DFT results

compound  case  theory  remark  adsorption energy E_ads (negative = exothermic) [eV]
SiMe4 adsorbed on bare α-quartz SiO2(0001), closed by siloxane bridges  coverage 0.70 per nm², intact  HSE06-D3//r2SCAN+rVV10  not checked against measurements  -0.40
Ta(NMe2)5 adsorbed on bare Si(100), with buckled dimers (p(2×2))  undissociated, 0.85 molecules/nm²  HSE06-D3//r2SCAN+rVV10  the same calculation in r2SCAN+rVV10 missed its lab check; partly dissociated, with a bond stretched by over 18%; at best metastable, as a reacted form is lower in r2SCAN+rVV10  -2.46
MeCHO adsorbed on amorphous Al2O3 with 7.2 OH per nm²  undissociated, 0.90 molecules/nm²  ωB97M-V//r2SCAN+rVV10  not checked against measurements; one small patch, and a learned potential made the glass; the surface is metastable, as it has a lower form; at best metastable, as a reacted form is lower in r2SCAN+rVV10  -1.08
HCl adsorbed on hydroxylated monoclinic HfO2(-111), with 2.3 terminal OH and 2.3 bridging OH per nm²  coverage 0.76 per nm², intact  HSE06-D3//r2SCAN+rVV10  not checked against measurements; at best metastable, as a reacted form is lower in r2SCAN+rVV10  -0.60